First-principles data

orthorhombic Y2HfO5 in Cmcm, #63 by r2SCAN meta-GGA → bulk elastic modulus 153 GPa
rhombohedral Mg4Rh3Ag(0001) in R-3m, #166 by r2SCAN meta-GGA → WF 3.9 eV
orthorhombic ZrVMo(103) in Imma, #74 by r2SCAN meta-GGA → surface energy γ 2.4 J/m2
tetragonal BeIn2Te4(100) in I-4, #82 by r2SCAN+rVV10 → surface energy γ 0.5 J/m2
tetragonal NaGdCu2F8 in I422, #97 by r2SCAN+U → mass per unit volume 5.08 g/cm3, formation energy with respect to competing phases -4 meV/atom
Y2Rh12Ge7 in P-6 by r2SCAN meta-GGA → total magnetic moment per atom 0.0 Bohr magnetons per atom
tetragonal Hf2NiAl8(112) in P4/mmm, #123, ISPIN = 1 by r2SCAN meta-GGA → WF 4.4 eV
Al2GeO5 in Pnnm by HSE06 hybrid DFT → total magnetic moment per atom 0.0 Bohr magnetons per atom
cubic Mn23C6 in Fm-3m, #225 by r2SCAN meta-GGA → G 107 GPa, Young's modulus 262 GPa
orthorhombic ordered Mg0.5Cd0.5O in Pna2_1, #33 by r2SCAN meta-GGA → mass per unit volume 5.06 g/cm3, cohesive energy of the solid 4.14 eV per atom
monoclinic SrFe2Ge2 in C2/m, #12 by r2SCAN meta-GGA → mass per unit volume 6.13 g/cm3, formation energy with respect to competing phases 91 meV/atom, cohesive energy of the solid 4.04 eV per atom, total density of states (TDOS) at EF 0.38 per eV per atom
pyrite-type MgSe2 by HSE06 hybrid DFT → theoretical minimum vertical gap between the valence and conduction bands 2.83 eV, theoretical band gap including spin-orbit coupling 2.62 eV
CuCr2O4 in I41/amd by r2SCAN+U+rVV10 → mass per unit volume 5.44 g/cm3, formation energy with respect to competing phases 10 meV/atom [experiment: density 5.4 g/cm³ (tetragonal, 298 K)]
hexagonal RbMo3Se3 in P6_3/m, #176 by r2SCAN meta-GGA → bulk elastic modulus 33 GPa
Cd5TeSe4 in I-4m2 by r2SCAN meta-GGA → G 15 GPa, Young's modulus 41 GPa
hexagonal ScGaO3(21-30) in P6_3cm, #185 by r2SCAN meta-GGA → surface energy γ 1.3 J/m2